{"compound": "CsK2LiCl4", "space_group": "Cmmm, no. 65", "method": "GGA-PBEsol", "Debye characteristic temperature from elastic data [K]": 195.9}
{"compound": "AlTeS", "space_group": "Cmcm, no. 63", "system": "4.5 GPa", "method": "r²SCAN", "near-Fermi-level density of states (DOS, window half-width ≈ 0.2 eV) [states/eV per atom]": 0.192}
{"compound": "ScPt2Zn", "space_group": "I4/mmm, no. 139", "method": "SCAN+rVV10", "formation energy per atom [eV atom⁻¹]": -1.14}
{"compound": "La2PtSi3", "space_group": "Imm2, no. 44", "method": "PET-OMAD-S (machine-learned potential)", "lowest ω_opt(Γ) (< 0 if imaginary) [1/cm]": 84.80}
{"compound": "RbTlPdF3Br", "space_group": "Pm", "system": "+1% biaxial strain in the (001) plane", "method": "PET-OMat-S (machine-learned potential)", "volume [A^3/atom]": 24.5}
{"compound": "Hf2IrAl3", "space_group": "R-3m, no. 166", "method": "M06-SX", "calculated band-gap energy [eV]": 0.00}
{"compound": "PbGeTeO6", "space_group": "P312", "method": "SevenNet-0 (machine-learned potential)", "lowest ω_opt(Γ) (< 0 if imaginary) [1/cm]": 68.27}
{"compound": "VB", "space_group": "Pnma, no. 62", "method": "HSE", "lowest ω_opt(Γ) (< 0 if imaginary) [1/cm]": 278.7}
{"compound": "BaY", "space_group": "Pmmn, no. 59", "method": "GGA-PBEsol", "electron-phonon coupling constant λ": 0.640, "electron mean free path at 300 K [nm]": 2.006}
{"compound": "CdZn2S2Se", "space_group": "C222", "system": "+1.5% biaxial strain in the (001) plane", "method": "r²SCAN", "volume [A^3/atom]": 20.6}
{"compound": "ordered NbSe0.75S1.25", "space_group": "Cm, no. 8", "method": "r2SCAN+D3(BJ)", "lowest ω_opt(Γ) (< 0 if imaginary) [1/cm]": 116.3}
{"compound": "Fe2AlB2", "space_group": "Cmmm, no. 65", "method": "HSE", "lowest ω_opt(Γ) (< 0 if imaginary) [1/cm]": 228.5}